DFT results

## hexagonal Ni2Ge (No. 194), under biaxial strain of +2% in the (0001) plane
PET-MAD-S 1.6 (machine-learned potential) results
atomic volume: 11.8 Å^3/atom

## hexagonal HfOsSi (No. 189), -1.2% [11-20] uniaxial strain
r2SCAN results
average transverse strain: 0.368 %

## nickeline (NiAs) (No. 194), under biaxial strain of -1% in the (10-10) plane
PBEsol results
remark: without LO-TO splitting
ω_max(Γ): 312 cm-1

## MgBi (P-6m2), +1% biaxial strain in the (0001) plane
PBEsol results
remark: without LO-TO splitting
ω_max(Γ): 198 cm-1